First-principles data

Calculations on Cr(110) bonded to SrO(001) (rock salt structure) with r²SCAN+rVV10 with HSE06 band edges yield a φBn of 1.93 eV.
Calculations on Co dopant on the interfacial Ni site of the NiSi2(110)/Si(110) contact (1.59 × 10¹⁴ atoms per square centimeter) with DFT (r2SCAN) (remark: an idealized interface; this method failed its lab check) yield a Schottky barrier height for electrons, φBn of 0.34 eV and a p-type SBH of 0.44 eV.
With r²SCAN with HSE06 band edges, we obtain for a K/diamond(001) Schottky contact (remark: this method failed its lab check) a φBn of 3.93 eV and a φBp of 1.37 eV.
With r²SCAN+rVV10 with HSE06 band edges, we obtain for Fm-3m PtIn2(111) on P-6m2 InSe(0001) (remark: this method failed a lab check: a barrier's change between two metals on one substrate) a φBn of -0.26 eV and a φBp of 1.36 eV.
With r²SCAN with HSE06 band edges, we obtain for a PdGe/ZnSe(001) Schottky contact (remark: this method failed a lab check: a barrier's change between two contacts on one III–V crystal; this method failed a lab check: a barrier's change between two nitrides or other such compounds on Si or Ge) a φBn of 1.26 eV and a φBp of 1.03 eV.
Calculations on a NbSi2/3C-SiC(001) Schottky contact with r²SCAN with HSE06 band edges (remark: this method failed its lab check) yield a φBn of 0.22 eV and a φBp of 2.00 eV.
Calculations on a Cr/Si(111) Schottky contact with r²SCAN with HSE06 band edges yield a φBn of 0.57 eV and a φBp of 0.55 eV. Measurements on Cr on Si find a Schottky barrier for electrons of 0.61 eV (300 K) and a Schottky barrier for holes of 0.5 eV (300 K).
With r²SCAN+rVV10 with HSE06 band edges, we obtain for a film of CoSi(110) on LiTaO3(11-20) (remark: this method failed a lab check: a barrier's change between two metals on one substrate) a φBn of 0.84 eV and a φBp of 4.41 eV.
With r²SCAN+rVV10 with HSE06 band edges, we obtain for a film of SmRh(110) on Sc4C3(110) (remark: this method failed a lab check: a barrier's change between two metals on one substrate; 4f levels left out) a φBn of 1.11 eV and a φBp of -0.14 eV.
Calculations on a NiBi2/6H-SiC(000-1) Schottky contact with r²SCAN with HSE06 band edges (remark: this method failed its lab check) yield a φBn of 1.19 eV and a φBp of 1.72 eV.
Calculations on Pt3Sn(111) bonded to LaOBr(001) (matlockite structure) with r²SCAN+rVV10 with HSE06 band edges yield a φBn of 2.11 eV.
Calculations on a NiP3/GaN(10-10) Schottky contact with r²SCAN with HSE06 band edges (remark: this method failed its lab check) yield a φBn of 0.64 eV and a φBp of 2.51 eV.
With r²SCAN with HSE06 band edges, we obtain for a Pt7Cu/AlGaN2(0001) Schottky contact (remark: this method failed its lab check) a φBn of 2.54 eV and a φBp of 1.64 eV.
Calculations on Sc2Pt on GaAs(001) with r²SCAN with HSE06 band edges (remark: this method failed its lab check) yield a φBn of 0.40 eV and a φBp of 0.83 eV.
Calculations on a film of La10Si8O3(10-10) on NaBiO3(0001) with r²SCAN+rVV10 with HSE06 band edges (remark: this method failed a lab check: a barrier's change between two metals on one substrate) yield a φBn of -0.48 eV and a φBp of 3.11 eV.
Calculations on an Ag/6H-SiC(0001) Schottky contact with r²SCAN with HSE06 band edges (remark: this method failed its lab check) yield a φBn of 1.52 eV and a φBp of 1.39 eV. In the lab, Ag on SiC (6H) shows a Schottky barrier for electrons of 1.1 eV ((000-1) face, n-type, C-face, as-deposited contact) and a Schottky barrier for holes of 1.15 eV (p-type, photoresponse).
With r²SCAN with HSE06 band edges, we obtain for a PtGe2/Si(001) Schottky contact a φBn of 0.72 eV and a φBp of 0.40 eV.
Calculations on a CrSi/AlN(000-1) Schottky contact with r²SCAN with HSE06 band edges (remark: this method failed its lab check) yield a φBn of 3.32 eV and a φBp of 2.29 eV.
Calculations on Sb substituting for Si at the ZrSi(001)/Si(111) interface (1.95 × 10¹⁴ atoms per square centimeter) with DFT (r2SCAN) (remark: the Fermi level reaches a band edge; an idealized interface; this method failed its lab check) yield a Schottky barrier height for electrons, φBn of 0.01 eV and a p-type SBH of 0.77 eV.
With r²SCAN+rVV10 with HSE06 band edges, we obtain for a film of Pt2Ge3(100) on Tl2O(0001) (remark: this method failed a lab check: a barrier's change between two metals on one substrate) a φBn of -0.25 eV and a φBp of 1.21 eV.
Calculations on ScIr on CdS(000-1) with r²SCAN with HSE06 band edges (remark: this method failed its lab check) yield a φBn of 0.92 eV and a φBp of 1.24 eV.
Calculations on a MoP/Ge(001) Schottky contact with r²SCAN with HSE06 band edges (remark: this method failed its lab check) yield a φBn of 0.47 eV and a φBp of 0.18 eV.
Calculations on NiGe(001)/Ge(001), H interstitial at the interface (1.03 × 10¹⁴ atoms per square centimeter) with DFT (r2SCAN) (remark: the Fermi level reaches a band edge; an idealized interface; this method failed its lab check) yield a Schottky barrier height for electrons, φBn of 0.38 eV and a p-type SBH of -0.03 eV.
With r²SCAN with HSE06 band edges, we obtain for V2AlC on Si(001) (remark: this method failed its lab check) a φBn of 0.50 eV and a φBp of 0.62 eV.
With r²SCAN with HSE06 band edges, we obtain for a Ti/AlN(10-10) Schottky contact (remark: this method failed its lab check) a φBn of 2.00 eV and a φBp of 3.61 eV.
Calculations on Pm-3m AuZn(110) on P-4m2 AlInP2(112) [zincblende (110)] with r²SCAN+rVV10 with HSE06 band edges (remark: this method failed a lab check: a barrier's change between two metals on one substrate) yield a φBn of 1.01 eV and a φBp of 1.18 eV.
With r²SCAN+rVV10 with HSE06 band edges, we obtain for a film of LuS(100) on Li3N(10-10) (remark: this method failed a lab check: a barrier's change between two metals on one substrate) a φBn of -0.19 eV and a φBp of 2.20 eV.
With r²SCAN with HSE06 band edges, we obtain for an YSi/Si(111) Schottky contact, with C segregated at the interface (remark: this method failed its lab check) a φBn of 0.39 eV and a φBp of 0.73 eV.
Calculations on a film of PtSb(10-10) on SrIn2O4(100) with r²SCAN+rVV10 with HSE06 band edges (remark: this method failed a lab check: a barrier's change between two metals on one substrate) yield a φBn of 0.69 eV and a φBp of 2.80 eV.
Calculations on a HfGa3/SiGe(001) Schottky contact with r²SCAN with HSE06 band edges (remark: this method failed its lab check) yield a φBn of 0.48 eV and a φBp of 0.55 eV.
Calculations on a Ca2In/Si(110) Schottky contact with r²SCAN with HSE06 band edges (remark: this method failed its lab check) yield a φBn of 0.41 eV and a φBp of 0.70 eV.
Calculations on a NbPtSi/AlN(0001) Schottky contact with r²SCAN with HSE06 band edges (remark: this method failed its lab check) yield a φBn of 2.82 eV and a φBp of 2.79 eV.